With r2SCAN+rVV10, we obtain for LiSn₂O₃(OH)₃ [Cm, No. 8] a bulk modulus K of 86 GPa.
With r2SCAN, we obtain for YBi₃O₆ [Ia-3, No. 206] a volume per atom of 16.5 Å^3/atom.
With r2SCAN, we obtain for Hf₂Au [P6₃/mmc, No. 194] a heat of formation of -0.26 eV per atom.
With r2SCAN, we obtain for a (211)-oriented BaLa₂O₄ surface [Fd-3m, No. 227] (remark: may be polar) an E_surf of 0.92 J/m^2.